Relaxed structures from a DFT study of these cases:
- trihydrido(trimethylamine)aluminium adsorbed on a full inhibitor layer of butanethiol (bound by BuSH → C4H9S* + ½ H2; 5.7 per nm²) on bare Ru(0001)
- the reaction AlH3(NMe3) → AlH2(NMe3)* + H* (AlH3(NMe3) = trihydrido(trimethylamine)aluminium) at a full inhibitor layer of butanethiol (bound by BuSH → C4H9S* + ½ H2; 5.7 per nm²) on bare Ru(0001)
- the reaction [C4H9S]* + AlH3(NMe3) → H* + [C4H9S]AlH2(NMe3) (AlH3(NMe3) = trihydrido(trimethylamine)aluminium) at a full inhibitor layer of butanethiol (bound by BuSH → C4H9S* + ½ H2; 5.7 per nm²) on bare Ru(0001)
- trihydrido(trimethylamine)aluminium adsorbed on a full inhibitor layer of butanethiol (bound by BuSH → C4H9S* + ½ H2; 5.7 per nm²), less one molecule per cell, on bare Ru(0001)
- the reaction AlH3(NMe3) → AlH2(NMe3)* + H* (AlH3(NMe3) = trihydrido(trimethylamine)aluminium) at a full inhibitor layer of butanethiol (bound by BuSH → C4H9S* + ½ H2; 5.7 per nm²), less one molecule per cell, on bare Ru(0001)
- the reaction [C4H9S]* + AlH3(NMe3) → H* + [C4H9S]AlH2(NMe3)* (AlH3(NMe3) = trihydrido(trimethylamine)aluminium) at a full inhibitor layer of butanethiol (bound by BuSH → C4H9S* + ½ H2; 5.7 per nm²), less one molecule per cell, on bare Ru(0001)

They can include metastable forms and reference structures, such as a clean host or a free molecule. Learned potentials proposed many of the starting structures, and made any amorphous part.

A slab (AlC39H93NRu100S9), relaxed in r2SCAN+rVV10 with the first 50 atoms held:
243
Lattice="13.485 0 0 -6.7425 11.6784 0 0 0 32.5" pbc="T T F"
Ru 0 1.557 6
Ru 2.697 1.557 6
Ru 5.394 1.557 6
Ru 8.091 1.557 6
Ru 10.788 1.557 6
Ru -1.349 3.893 6
Ru 1.348 3.893 6
Ru 4.045 3.893 6
Ru 6.742 3.893 6
Ru 9.439 3.893 6
Ru -2.697 6.229 6
Ru 0 6.229 6
Ru 2.697 6.229 6
Ru 5.394 6.229 6
Ru 8.091 6.229 6
Ru -4.046 8.564 6
Ru -1.349 8.564 6
Ru 1.348 8.564 6
Ru 4.045 8.564 6
Ru 6.742 8.564 6
Ru -5.394 10.9 6
Ru -2.697 10.9 6
Ru 0 10.9 6
Ru 2.697 10.9 6
Ru 5.394 10.9 6
Ru 1.348 0.779 8.126
Ru 4.045 0.779 8.126
Ru 6.742 0.779 8.126
Ru 9.439 0.779 8.126
Ru 12.136 0.779 8.126
Ru 0 3.114 8.126
Ru 2.697 3.114 8.126
Ru 5.394 3.114 8.126
Ru 8.091 3.114 8.126
Ru 10.788 3.114 8.126
Ru -1.349 5.45 8.126
Ru 1.348 5.45 8.126
Ru 4.045 5.45 8.126
Ru 6.742 5.45 8.126
Ru 9.439 5.45 8.126
Ru -2.697 7.786 8.126
Ru 0 7.786 8.126
Ru 2.697 7.786 8.126
Ru 5.394 7.786 8.126
Ru 8.091 7.786 8.126
Ru -4.046 10.121 8.126
Ru -1.349 10.121 8.126
Ru 1.348 10.121 8.126
Ru 4.045 10.121 8.126
Ru 6.742 10.121 8.126
Ru 2.704 1.566 10.241
Ru 8.081 1.558 10.237
Ru 10.802 1.55 10.214
Ru 1.354 3.882 10.245
Ru 4.049 3.894 10.221
Ru 9.445 3.877 10.246
Ru -2.705 6.229 10.237
Ru -0.014 6.224 10.221
Ru 2.69 6.234 10.223
Ru 5.4 6.232 10.233
Ru 8.087 6.228 10.234
Ru 1.354 8.555 10.23
Ru 4.048 8.561 10.223
Ru -5.378 10.891 10.238
Ru -2.692 10.894 10.224
Ru 2.711 10.901 10.238
Ru -0.003 1.543 10.26
Ru 5.409 1.548 10.257
Ru -1.357 3.875 10.264
Ru 6.751 3.902 10.253
Ru -4.035 8.56 10.261
Ru -1.347 8.582 10.259
Ru 6.742 8.564 10.251
Ru -0.013 10.891 10.273
Ru 5.41 10.918 10.284
Ru 1.346 0.783 12.296
Ru 4.049 0.816 12.292
Ru 6.782 0.819 12.34
Ru 9.475 0.763 12.265
Ru 2.686 3.112 12.312
Ru 5.385 3.135 12.309
Ru 10.784 3.095 12.336
Ru 0.048 3.154 12.319
Ru 4.04 5.436 12.272
Ru 9.419 5.429 12.336
Ru -1.311 5.472 12.327
Ru 1.322 5.462 12.251
Ru 6.745 5.477 12.295
Ru 5.41 7.735 12.314
Ru 0.03 7.778 12.296
Ru 2.723 7.769 12.295
Ru -4.005 10.137 12.306
Ru 1.385 10.133 12.297
Ru 4.046 10.097 12.312
Ru 6.795 10.103 12.285
Ru 8.05 3.074 12.387
Ru -2.666 7.77 12.369
Ru 8.037 7.812 12.371
Ru 12.229 0.735 12.558
Ru -1.299 10.117 12.57
H 10.657 4.705 13.329
H 8.133 4.669 13.359
S 10.676 1.394 14.075
S 4.029 3.994 14.066
H -2.507 7.78 14.125
S 3.988 8.545 14.055
S 0.195 9.213 14.053
S -2.796 11.079 14.055
S -0.31 4.561 14.203
S 0.284 0.332 14.315
Al 9.495 6.83 14.278
S 7.556 1.778 14.36
S 8.15 8.67 14.63
H 1.225 6.345 14.767
H 1.111 2.406 15.153
H 1.769 4.76 15.328
C 0.917 5.427 15.276
H 6.209 3.469 15.441
H 9.853 3.94 15.361
H 6.065 9.372 15.416
H 7.781 4.778 15.537
H 3.613 5.899 15.462
H 2.938 11.44 15.471
C 10.539 0.411 15.649
C 0.404 1.698 15.585
H 5.455 1.89 15.557
H -0.571 2.183 15.621
H 2.426 9.367 15.591
C 6.402 2.422 15.659
C 4.167 4.981 15.653
H 5.225 5.248 15.736
H 2.486 7.607 15.66
C 3.092 8.513 15.689
H 4.708 11.489 15.718
H -2.19 4.865 15.772
H 6.238 7.683 15.808
C 6.755 8.642 15.837
H -4.272 10.63 15.783
C -3.189 10.765 15.828
H -1.186 8.727 15.916
C -0.143 9.04 15.853
C 10.273 4.647 16.076
N 9.47 5.887 16.067
H -2.764 9.783 16.051
H -0.383 11.121 16.142
H 0.481 8.21 16.176
C 8.066 5.49 16.311
H 7.416 6.355 16.257
H 1.217 10.564 16.44
H -0.555 6.358 16.522
H 9.49 1.988 16.562
C 0.335 5.732 16.648
C 0.169 10.309 16.615
H 3.425 1.059 16.663
H 2.637 3.905 16.705
H 1.332 0.212 16.816
C 10.326 1.342 16.814
C 3.914 0.108 16.887
H 4.981 0.316 16.906
C 0.877 1.193 16.947
H 11.191 1.999 16.913
C 3.663 4.238 16.87
C 7.044 2.244 17.031
H 7.985 2.797 17.048
H 4.241 3.328 17.002
H -0.767 3.929 17.011
H -2.452 6.959 16.952
C 3.89 8.574 16.971
H 4.563 9.436 16.966
H 10.254 4.221 17.085
C -3.514 6.786 17.125
H -4.04 7.737 17.085
H 4.508 7.679 17.059
H 7.313 1.193 17.174
H 1.059 6.355 17.191
C 7.205 9.075 17.244
H -5.23 9.38 17.21
H 1.675 1.851 17.309
H 7.982 5.023 17.298
C -0.012 4.534 17.516
H 6.661 9.987 17.517
H 0.862 3.888 17.616
H 12.569 0.338 17.741
C -0.189 1.102 18.025
H 3.063 5.974 17.969
H 9.02 0.242 18.108
C 10.034 0.654 18.143
H -0.732 2.046 18.055
H 5.977 3.777 18.09
C 3.712 5.108 18.124
H -3.645 6.323 18.11
H 2.218 7.885 18.14
H 2.404 9.618 18.083
C -0.102 10.253 18.14
H 5.241 2.196 18.191
C 6.2 2.713 18.209
H 4.724 5.517 18.247
H 7.587 7.153 18.169
H -1.532 8.606 18.228
C 2.962 8.687 18.175
H -4.355 11.049 18.2
C -3.284 11.244 18.247
H 3.957 11.475 18.293
C 7.032 8.066 18.379
H -2.822 10.266 18.407
H -0.815 11.032 18.399
H 5.986 7.768 18.451
H 0.122 8.122 18.568
C -0.603 8.926 18.703
H 0.81 10.522 18.68
H -1.39 5.578 18.832
C -0.501 4.946 18.898
H 9.602 2.534 19.118
H 3.319 1.458 19.295
C 10.159 1.617 19.317
H 2.315 3.92 19.288
C 3.738 0.461 19.444
C 0.342 0.818 19.421
C 3.298 4.383 19.399
H 0.265 5.517 19.43
H 11.198 1.899 19.483
H -0.753 4.078 19.513
C 3.671 8.658 19.522
H -5.846 11.559 19.469
H 4.807 0.574 19.633
C 6.851 2.495 19.567
H 4.444 9.43 19.578
H 7.2 1.466 19.682
H 7.711 3.152 19.709
H 4.008 3.595 19.654
H 4.153 7.694 19.7
C 7.495 8.621 19.719
H -4.94 8.927 19.676
H 1.015 1.613 19.752
H -0.799 9.019 19.774
H 6.91 9.498 20.007
H 13.012 0.751 20.146
H 9.774 1.19 20.245
H 3.246 5.07 20.247
H 3.286 0.048 20.349
H 2.967 8.833 20.339
H 6.147 2.702 20.377
H 7.394 7.88 20.514

A slab (C36H81Ru100S9), relaxed in r2SCAN+rVV10 with the first 50 atoms held:
226
Lattice="13.485 0 0 -6.7425 11.6784 0 0 0 27.5" pbc="T T F"
Ru 0 1.557 6
Ru 2.697 1.557 6
Ru 5.394 1.557 6
Ru 8.091 1.557 6
Ru 10.788 1.557 6
Ru -1.349 3.893 6
Ru 1.348 3.893 6
Ru 4.045 3.893 6
Ru 6.742 3.893 6
Ru 9.439 3.893 6
Ru -2.697 6.229 6
Ru 0 6.229 6
Ru 2.697 6.229 6
Ru 5.394 6.229 6
Ru 8.091 6.229 6
Ru -4.046 8.564 6
Ru -1.349 8.564 6
Ru 1.348 8.564 6
Ru 4.045 8.564 6
Ru 6.742 8.564 6
Ru -5.394 10.9 6
Ru -2.697 10.9 6
Ru 0 10.9 6
Ru 2.697 10.9 6
Ru 5.394 10.9 6
Ru 1.348 0.779 8.126
Ru 4.045 0.779 8.126
Ru 6.742 0.779 8.126
Ru 9.439 0.779 8.126
Ru 12.136 0.779 8.126
Ru 0 3.114 8.126
Ru 2.697 3.114 8.126
Ru 5.394 3.114 8.126
Ru 8.091 3.114 8.126
Ru 10.788 3.114 8.126
Ru -1.349 5.45 8.126
Ru 1.348 5.45 8.126
Ru 4.045 5.45 8.126
Ru 6.742 5.45 8.126
Ru 9.439 5.45 8.126
Ru -2.697 7.786 8.126
Ru 0 7.786 8.126
Ru 2.697 7.786 8.126
Ru 5.394 7.786 8.126
Ru 8.091 7.786 8.126
Ru -4.046 10.121 8.126
Ru -1.349 10.121 8.126
Ru 1.348 10.121 8.126
Ru 4.045 10.121 8.126
Ru 6.742 10.121 8.126
Ru 5.396 1.546 10.246
Ru 10.784 1.547 10.233
Ru 2.701 1.55 10.238
Ru 8.087 1.552 10.228
Ru -1.351 3.881 10.244
Ru 9.449 3.879 10.245
Ru 0.007 6.228 10.214
Ru 2.695 6.231 10.248
Ru 5.398 6.227 10.244
Ru 8.083 6.231 10.245
Ru -4.043 8.562 10.239
Ru -1.346 8.554 10.247
Ru 1.35 8.556 10.246
Ru 4.055 8.567 10.236
Ru 6.743 8.562 10.246
Ru 0.007 10.908 10.243
Ru -0.009 1.55 10.276
Ru 1.35 3.888 10.253
Ru 4.053 3.884 10.255
Ru 6.739 3.895 10.257
Ru -2.692 6.235 10.256
Ru -5.385 10.902 10.253
Ru -2.697 10.905 10.254
Ru 2.706 10.909 10.256
Ru 5.392 10.923 10.284
Ru 1.354 0.769 12.316
Ru 4.029 0.759 12.327
Ru 6.74 0.798 12.313
Ru 9.418 0.786 12.31
Ru 0.008 3.122 12.326
Ru 2.673 3.117 12.309
Ru 5.406 3.104 12.32
Ru 10.833 3.149 12.323
Ru 8.097 3.154 12.298
Ru 1.386 5.444 12.302
Ru 4.057 5.437 12.304
Ru 6.74 5.441 12.331
Ru 9.447 5.425 12.298
Ru -1.326 5.482 12.295
Ru -2.687 7.763 12.331
Ru 0.015 7.788 12.298
Ru 2.696 7.777 12.313
Ru 5.424 7.763 12.308
Ru 8.096 7.801 12.3
Ru -4.027 10.114 12.323
Ru -1.321 10.094 12.303
Ru 1.358 10.131 12.305
Ru 4.037 10.095 12.317
Ru 6.756 10.105 12.311
Ru 12.115 0.744 12.587
S 4.104 8.503 14.029
S 0.208 0.038 14.149
S 5.381 1.449 14.092
S -1.386 4.079 14.096
S 2.672 4.633 14.06
S 8.011 4.67 14.129
S -4.095 8.533 14.068
S -0.043 9.265 14.073
S 10.471 1.197 14.291
H 2.828 10.871 15.311
H -0.774 11.243 15.377
H -0.73 7.469 15.494
C 5.951 0.621 15.649
H 6.615 3.394 15.578
H 0.956 4.209 15.603
H -2.787 5.316 15.569
H 4.556 11.089 15.645
C 3.59 11.592 15.614
H 0.896 1.722 15.695
H 8.318 2.902 15.702
H 10.453 3.557 15.732
C 7.638 3.759 15.703
C -2.284 4.354 15.697
C 1.942 4.66 15.737
H 8.213 7.226 15.675
C 8.637 8.233 15.733
C -0.464 8.508 15.708
C 0.168 0.912 15.788
H 6.985 0.95 15.784
C 4.571 8.528 15.809
H 5.548 9.02 15.819
H 7.821 8.959 15.793
H 12.654 1.349 15.863
H 5.246 6.482 15.94
H 1.803 5.716 15.99
H -1.353 9.035 16.056
H 1.58 8.176 16.273
H 3.848 9.174 16.308
H 2.864 2.871 16.464
H 3.613 6.757 16.533
C 4.62 7.187 16.501
H 4.074 0.585 16.698
C 0.675 8.626 16.698
C 2.769 3.921 16.766
H 3.787 4.325 16.796
H -0.628 5.105 16.846
H -3.055 7.657 16.761
H -3.41 9.379 16.842
C 10.013 0.577 16.943
C 5.119 0.859 16.89
H 8.992 0.977 16.917
H -0.848 3.366 16.944
C -1.388 4.319 16.915
H 8.791 5.075 16.949
C -3.869 8.382 16.879
H 0.902 9.686 16.864
H 6.579 10.771 16.886
H -5.233 11.305 16.873
C -6.268 11.662 16.947
C 7.803 4.602 16.953
H 7.07 5.415 16.954
H 10.671 1.445 17.088
H 5.123 1.922 17.159
H 0.188 6.878 17.844
H -1.148 10.641 17.781
C 5.144 7.394 17.925
H 6.22 7.592 17.88
C 5.68 0.024 18.043
C 0.318 7.952 18.021
H 2.771 10.444 17.993
H 6.755 0.225 18.133
H 1.095 3.638 18.077
C 2.119 4.013 18.144
C 3.42 11.314 18.133
H 8.334 2.898 18.151
H 10.513 3.724 18.233
C 7.655 3.756 18.22
C -2.187 4.488 18.202
H -2.705 5.454 18.174
C -4.54 8.184 18.235
H 4.445 10.924 18.153
C 0.249 0.67 18.291
H 12.706 1.049 18.327
H 6.644 3.334 18.261
H 8.473 7.196 18.262
H 4.69 8.301 18.341
H 8.136 8.915 18.341
H 0.898 1.547 18.359
H 2.023 5.068 18.43
H -0.656 8.321 18.363
H 5.283 5.298 18.468
H 2.355 7.892 18.76
C 4.859 6.227 18.854
H 2.943 2.186 18.95
H 3.785 6.075 18.964
C 1.359 8.176 19.109
C 2.876 3.243 19.214
H 3.928 0.087 19.321
H 3.896 3.616 19.325
C 5.004 0.274 19.382
H -2.802 7.539 19.363
C -3.568 8.318 19.399
H 1.399 9.228 19.4
H -3.056 9.284 19.375
C 9.841 0.311 19.459
H 8.804 0.659 19.481
H -0.855 3.416 19.538
C -1.336 4.395 19.462
C 7.948 4.527 19.502
H 8.97 4.909 19.506
H -0.545 5.15 19.463
H 6.585 10.558 19.451
H -5.212 11.068 19.487
C -6.243 11.433 19.481
H 10.481 1.184 19.618
H 7.281 5.382 19.613
H 5.138 1.309 19.705
H 5.271 6.397 19.851
H 1.138 7.59 20.004
H 2.384 3.313 20.187
H -1.332 11.302 20.16
H 3.242 11.313 20.304
H 0.324 0.271 20.427
H 7.825 3.893 20.383
H -1.94 4.541 20.36
H -4.08 8.236 20.36

A slab (AlC39H93NRu100S9), relaxed in r2SCAN+rVV10 with the first 50 atoms held:
243
Lattice="13.485 0 0 -6.7425 11.6784 0 0 0 32.5" pbc="T T F"
Ru 0 1.557 6
Ru 2.697 1.557 6
Ru 5.394 1.557 6
Ru 8.091 1.557 6
Ru 10.788 1.557 6
Ru -1.349 3.893 6
Ru 1.348 3.893 6
Ru 4.045 3.893 6
Ru 6.742 3.893 6
Ru 9.439 3.893 6
Ru -2.697 6.229 6
Ru 0 6.229 6
Ru 2.697 6.229 6
Ru 5.394 6.229 6
Ru 8.091 6.229 6
Ru -4.046 8.564 6
Ru -1.349 8.564 6
Ru 1.348 8.564 6
Ru 4.045 8.564 6
Ru 6.742 8.564 6
Ru -5.394 10.9 6
Ru -2.697 10.9 6
Ru 0 10.9 6
Ru 2.697 10.9 6
Ru 5.394 10.9 6
Ru 1.348 0.779 8.126
Ru 4.045 0.779 8.126
Ru 6.742 0.779 8.126
Ru 9.439 0.779 8.126
Ru 12.136 0.779 8.126
Ru 0 3.114 8.126
Ru 2.697 3.114 8.126
Ru 5.394 3.114 8.126
Ru 8.091 3.114 8.126
Ru 10.788 3.114 8.126
Ru -1.349 5.45 8.126
Ru 1.348 5.45 8.126
Ru 4.045 5.45 8.126
Ru 6.742 5.45 8.126
Ru 9.439 5.45 8.126
Ru -2.697 7.786 8.126
Ru 0 7.786 8.126
Ru 2.697 7.786 8.126
Ru 5.394 7.786 8.126
Ru 8.091 7.786 8.126
Ru -4.046 10.121 8.126
Ru -1.349 10.121 8.126
Ru 1.348 10.121 8.126
Ru 4.045 10.121 8.126
Ru 6.742 10.121 8.126
Ru 5.39 1.555 10.239
Ru 8.088 1.555 10.208
Ru 10.785 1.56 10.23
Ru -1.356 3.893 10.249
Ru 6.733 3.897 10.25
Ru -0.003 6.23 10.218
Ru 2.696 6.233 10.236
Ru 5.398 6.23 10.24
Ru 8.079 6.235 10.244
Ru -4.04 8.564 10.244
Ru -1.344 8.56 10.243
Ru 1.353 8.554 10.247
Ru 4.051 8.564 10.229
Ru 6.741 8.563 10.242
Ru 0.002 10.896 10.226
Ru 2.7 10.899 10.245
Ru 0.005 1.558 10.283
Ru 2.693 1.554 10.287
Ru 1.349 3.886 10.252
Ru 4.052 3.885 10.264
Ru 9.453 3.88 10.25
Ru -2.694 6.241 10.255
Ru -5.393 10.903 10.259
Ru -2.708 10.909 10.267
Ru 5.407 10.905 10.256
Ru 4.078 0.763 12.343
Ru 6.756 0.785 12.267
Ru 9.414 0.779 12.277
Ru 2.677 3.143 12.332
Ru 5.417 3.096 12.332
Ru 8.077 3.125 12.287
Ru 4.041 5.449 12.306
Ru 6.773 5.436 12.309
Ru -1.34 5.521 12.304
Ru 1.396 5.47 12.281
Ru 9.42 5.47 12.292
Ru -2.707 7.786 12.34
Ru 0.006 7.79 12.315
Ru 2.713 7.783 12.307
Ru 5.433 7.765 12.316
Ru 8.101 7.808 12.317
Ru -4.042 10.133 12.329
Ru -1.309 10.096 12.306
Ru 1.355 10.149 12.297
Ru 4.053 10.095 12.31
Ru 6.744 10.105 12.297
Ru 12.063 0.758 12.363
Ru -0.009 3.15 12.352
Ru 10.821 3.157 12.365
Ru 1.361 0.748 12.48
H 13.445 0.008 13.342
H 1.296 2.187 13.439
S 4.071 8.499 14.042
S 5.667 1.498 14.138
S -1.323 4.132 14.088
S 8.054 4.57 14.118
S 2.688 4.866 14.144
S -4.071 8.407 14.144
S -0.039 9.265 14.099
S 10.59 1.234 14.153
H 3.298 2.06 14.647
H -3.313 11.231 14.751
Al 0.793 0.53 15.014
H 7.694 1.373 15.373
H 6.091 4.018 15.364
H 0.787 5.733 15.356
H 2.686 11.19 15.361
C 6.885 4.748 15.548
H 6.448 5.745 15.472
C 10.297 0.129 15.598
H 2.054 2.794 15.639
H 10.298 4.101 15.562
C 1.846 5.676 15.616
H 9.543 6.512 15.577
H 2.252 6.686 15.622
H -1.273 7.877 15.578
H 4.454 11.195 15.621
H 0.006 11.577 15.562
C 6.711 0.988 15.651
C 2.917 2.141 15.654
C -2.122 3.914 15.732
H 7.979 7.351 15.73
C 9.063 7.48 15.739
C -0.783 8.839 15.741
H -0.07 1.67 15.763
C -3.295 11.449 15.82
H 11.508 2.851 15.906
C 3.873 8.618 15.874
H -1.549 9.596 15.911
H 2.791 8.662 16.017
S 6.88 10.266 16.021
H 4.45 0.087 16.079
N 2.474 0.829 16.123
H 4.283 9.591 16.109
H 3.691 2.56 16.303
H -3.575 10.555 16.366
H 4.203 6.59 16.615
H 5.617 7.647 16.644
H 9.507 1.809 16.701
H 0.924 7.989 16.731
H -1.779 5.777 16.784
C 4.533 7.616 16.8
C 10.127 0.921 16.88
H 8.05 3.535 16.88
H 1.536 3.981 16.883
C 7.599 4.532 16.863
H -0.486 4.588 16.937
C -1.571 4.705 16.898
C 2.09 4.921 16.91
H 8.43 5.233 16.941
C 0.213 8.806 16.884
H 0.799 9.732 16.888
C 6.279 1.472 17.043
H 5.463 2.194 16.955
H 3.15 4.65 16.986
C -3.971 8.154 17.02
H -2.897 8.334 17.001
H -4.48 9.117 17.097
H 11.104 1.294 17.199
H 7.11 2.039 17.469
C 2.251 0.934 17.573
H 5.165 10.797 17.62
C 6.25 10.899 17.627
H 13.188 0.292 17.695
H 1.727 11.555 17.715
H 1.458 1.658 17.761
H -1.743 11.561 17.817
H 5.781 4.091 17.932
C 9.498 0.105 18.001
C 6.657 4.74 18.04
H 6.276 5.76 17.981
H -4.773 11.643 17.967
C 5.902 0.425 18.095
H 3.168 1.276 18.064
H 10.206 4.162 18.093
H 0.636 5.957 18.122
H 3.253 10.814 18.099
C -2.188 4.167 18.194
C 1.682 5.644 18.183
H 9.608 6.343 18.186
C 4.185 8.071 18.225
C -0.491 8.631 18.229
H -0.057 11.349 18.16
H 11.586 3.116 18.3
H 2.267 6.554 18.291
H 8.077 7.186 18.286
C 9.162 7.339 18.261
H -0.969 7.646 18.252
H 3.101 8.21 18.287
H -1.304 9.36 18.298
H 4.596 9.069 18.37
H 6.681 9.09 18.71
C 6.801 10.17 18.84
H -5.606 10.33 18.92
H 9.064 1.822 19.249
H 4.336 6.146 19.234
C 9.529 0.836 19.334
H 1.261 3.854 19.333
H 4.948 1.846 19.439
C 7.305 4.506 19.397
C 1.887 4.748 19.398
H -2.027 5.987 19.373
C 4.65 7.182 19.369
C 0.421 8.788 19.439
H 0.934 9.754 19.423
C 5.701 1.052 19.469
H 7.684 3.485 19.479
H 2.925 4.41 19.463
C -1.796 4.924 19.454
H 5.738 7.184 19.463
H 1.184 8.01 19.473
H 8.149 5.18 19.557
C -3.867 7.991 19.56
H -2.78 8.064 19.609
H 10.559 0.993 19.664
H -0.729 4.834 19.659
H -4.266 9.001 19.66
H 6.626 1.497 19.839
H 9.007 0.283 20.119
H 5.06 10.421 20.085
C 6.138 10.614 20.14
H 12.985 0.023 20.241
H 5.372 0.309 20.2
H 6.593 4.658 20.211
H -2.333 4.537 20.323
H 1.644 5.261 20.332
H 4.24 7.536 20.318
H -4.2 7.418 20.43
H -0.15 8.73 20.368
H 6.63 8.838 21.281
C 6.724 9.924 21.364
H -5.698 10.153 21.472
H 6.221 10.234 22.282

A slab (C32H73Ru100S8), relaxed in r2SCAN+rVV10 with the first 50 atoms held:
213
Lattice="13.485 0 0 -6.7425 11.6784 0 0 0 32.5" pbc="T T F"
Ru 0 1.557 6
Ru 2.697 1.557 6
Ru 5.394 1.557 6
Ru 8.091 1.557 6
Ru 10.788 1.557 6
Ru -1.349 3.893 6
Ru 1.348 3.893 6
Ru 4.045 3.893 6
Ru 6.742 3.893 6
Ru 9.439 3.893 6
Ru -2.697 6.229 6
Ru 0 6.229 6
Ru 2.697 6.229 6
Ru 5.394 6.229 6
Ru 8.091 6.229 6
Ru -4.046 8.564 6
Ru -1.349 8.564 6
Ru 1.348 8.564 6
Ru 4.045 8.564 6
Ru 6.742 8.564 6
Ru -5.394 10.9 6
Ru -2.697 10.9 6
Ru 0 10.9 6
Ru 2.697 10.9 6
Ru 5.394 10.9 6
Ru 1.348 0.779 8.126
Ru 4.045 0.779 8.126
Ru 6.742 0.779 8.126
Ru 9.439 0.779 8.126
Ru 12.136 0.779 8.126
Ru 0 3.114 8.126
Ru 2.697 3.114 8.126
Ru 5.394 3.114 8.126
Ru 8.091 3.114 8.126
Ru 10.788 3.114 8.126
Ru -1.349 5.45 8.126
Ru 1.348 5.45 8.126
Ru 4.045 5.45 8.126
Ru 6.742 5.45 8.126
Ru 9.439 5.45 8.126
Ru -2.697 7.786 8.126
Ru 0 7.786 8.126
Ru 2.697 7.786 8.126
Ru 5.394 7.786 8.126
Ru 8.091 7.786 8.126
Ru -4.046 10.121 8.126
Ru -1.349 10.121 8.126
Ru 1.348 10.121 8.126
Ru 4.045 10.121 8.126
Ru 6.742 10.121 8.126
Ru 5.391 1.551 10.235
Ru 8.094 1.551 10.227
Ru 10.786 1.556 10.239
Ru -1.347 3.889 10.237
Ru 9.447 3.879 10.243
Ru 0.001 6.225 10.234
Ru 2.691 6.235 10.239
Ru 5.402 6.23 10.246
Ru 8.079 6.232 10.242
Ru -4.041 8.565 10.238
Ru 1.349 8.555 10.243
Ru 4.053 8.566 10.234
Ru 6.745 8.567 10.238
Ru -5.395 10.904 10.249
Ru 0.003 10.906 10.243
Ru 2.688 1.549 10.251
Ru 0.015 1.555 10.276
Ru 1.35 3.888 10.264
Ru 4.048 3.881 10.256
Ru 6.739 3.894 10.255
Ru -2.691 6.236 10.262
Ru -1.345 8.559 10.251
Ru -2.702 10.904 10.258
Ru 2.704 10.903 10.268
Ru 5.401 10.901 10.258
Ru 1.345 0.738 12.328
Ru 4.043 0.764 12.332
Ru 6.757 0.786 12.303
Ru 9.445 0.779 12.326
Ru 5.404 3.113 12.319
Ru 8.093 3.125 12.303
Ru 10.809 3.136 12.308
Ru 6.785 5.434 12.324
Ru -1.338 5.503 12.314
Ru 1.396 5.475 12.308
Ru 4.069 5.454 12.297
Ru 9.428 5.466 12.292
Ru -2.696 7.777 12.334
Ru 0.009 7.792 12.322
Ru 2.725 7.793 12.295
Ru 5.445 7.758 12.32
Ru 8.095 7.81 12.296
Ru -1.308 10.099 12.306
Ru 1.349 10.146 12.309
Ru 4.067 10.117 12.315
Ru -4.061 10.158 12.342
Ru 6.764 10.164 12.287
Ru 12.13 0.732 12.353
Ru -0.012 3.106 12.376
Ru 2.682 3.133 12.372
H 1.324 2.263 13.374
S 5.43 1.491 14.047
S -1.403 4.01 14.04
S 4.072 8.462 14.047
S 8.042 4.574 14.139
S 2.676 4.706 14.092
S -4.096 8.535 14.077
S -0.09 9.249 14.123
S 10.714 0.961 14.254
H 2.926 10.717 15.299
H 6.119 3.936 15.415
H 7.51 7.918 15.424
H 3.021 1.185 15.492
H 1.035 3.861 15.586
C 6.942 4.622 15.634
H 8.896 6.83 15.643
H 3.155 6.928 15.592
H -1.446 7.897 15.554
C 8.584 7.879 15.621
C 3.693 11.423 15.617
H -0.632 11.508 15.565
C 5.853 0.875 15.743
C 1.807 4.624 15.717
H 6.539 5.637 15.67
C 3.513 7.949 15.733
C -0.975 8.87 15.709
H 10.605 3.322 15.754
C -1.86 3.708 15.806
H 1.32 5.597 15.832
H -1.761 9.623 15.793
H 4.634 10.887 15.765
H 2.654 8.594 15.934
H -3.291 11.231 15.885
H 6.765 1.409 16.021
H -1.205 2.889 16.117
C 3.373 0.557 16.317
H -2.48 5.66 16.462
H 9.062 1.024 16.645
H 3.165 3.314 16.708
H -0.771 5.337 16.732
H 5.344 7.301 16.651
C 4.747 1.036 16.772
H 8.108 3.259 16.827
C -1.767 4.882 16.76
H 3.594 5.005 16.848
H 0.652 8.047 16.845
C 4.546 8.029 16.84
H -4.9 9.65 16.824
C 10.009 0.512 16.857
C 2.745 4.31 16.86
C 7.689 4.27 16.904
C -4.53 8.622 16.884
C -0.048 8.89 16.906
H 5.018 9.017 16.853
H 0.56 9.803 16.884
H 8.544 4.946 17.023
H -3.442 8.683 16.983
H 1.365 0.262 17.088
H 10.739 1.298 17.08
H 4.686 2.086 17.078
C 2.353 0.564 17.446
H 5.054 0.481 17.671
H 2.446 10.461 17.833
H 2.252 1.561 17.882
H 7.287 7.836 17.983
H 5.985 3.628 18.052
C 6.786 4.371 18.13
H 6.29 5.349 18.122
C 8.369 7.93 18.111
C 3.105 11.299 18.081
H 1.206 3.668 18.221
H 10.419 3.916 18.178
C -2.075 4.383 18.175
C 2.04 4.38 18.212
H 3.439 6.756 18.176
H 8.757 6.906 18.159
C 3.886 7.754 18.193
H -1.489 7.957 18.195
C -0.823 8.825 18.218
H 1.587 5.373 18.331
H 3.053 8.452 18.322
H -1.473 9.705 18.292
H 4.077 10.86 18.336
H -4.098 11.562 18.252
H -1.366 3.585 18.424
H -2.73 6.262 19.043
H 8.285 0.756 19.058
C -2.012 5.463 19.244
C 9.286 0.375 19.278
H 3.422 3.101 19.291
H -1.018 5.914 19.29
H 5.621 7.121 19.346
C 2.98 4.097 19.376
C 7.541 4.189 19.439
H 3.803 4.818 19.398
H 0.734 7.864 19.382
C 4.828 7.872 19.383
C -4.812 8.658 19.412
C 0.086 8.744 19.436
H 5.308 8.855 19.411
H -5.244 9.661 19.408
H 9.917 1.231 19.532
H 8.047 3.221 19.469
H 0.732 9.624 19.502
H 8.304 4.963 19.561
H -3.733 8.764 19.559
H -2.239 5.056 20.232
H 2.472 11.418 20.164
H 2.46 4.152 20.335
H 6.871 4.242 20.3
H 4.289 7.737 20.323
H 8.268 8.123 20.274
H -0.488 8.68 20.362
